Computed values

Calculations on aluminum-site zinc (Zn_Al) (3-fold site) in LaRhAl₅ (space group P4/mmm) (1 in every 20 substituted) with r2SCAN yield a density of electronic states g(E) within roughly 0.4 eV on either side of the Fermi level of 0.277 states/eV per atom.
Calculations on tungsten-site vanadium (site 2 of 2) in W₂Ru₃Co₃ (space group P6̄m2) (1 in every 6 substituted) with TM yield a density of electronic states g(E) within roughly 0.4 eV on either side of the Fermi level of 0.982 states/eV per atom.
With PBEsol, we obtain for Hg substituting for Al in TaCo2Al (space group Fm-3m) (1 in 8) a density of electronic states g(E) within roughly 0.4 eV on either side of the Fermi level of 0.551 states/eV per atom, a spin polarisation near the Fermi level of 5.17 %, a total magnetic moment per cell of 14.68 μ_B and a maximum site-projected spin moment of 0.955 μ_B.
Calculations on a neutral silicon vacancy defect (Vac_Si) (6-fold site) in Co₆ZrSi₄ (space group P6̄m2) (cell size N_atoms = 33) with r2SCAN (remark: doubtful) yield a density of electronic states g(E) within roughly 0.4 eV on either side of the Fermi level of 0.538 states/eV per atom, a spin polarisation near the Fermi level of -10.39 %, a total magnetic moment per cell of 5.159 μ_B and a maximum site-projected spin moment of 1.458 μ_B.